Calculated properties

At the a collision-limit estimate on ωB97M(2)//PBE0-D3(BJ) level, the gas-phase reaction V(NtBu)(OtBu)3 → V(NtBu)(OtBu)2 + OtBu (remark: not checked against measurements) shows a maximum possible log10 k∞ at 200 °C, k∞ in s⁻¹ of -21.3, a maximum possible log10 k∞ at 300 °C, k∞ in s⁻¹ of -13.8 and a maximum possible log10 k∞ at 400 °C, k∞ in s⁻¹ of -8.6.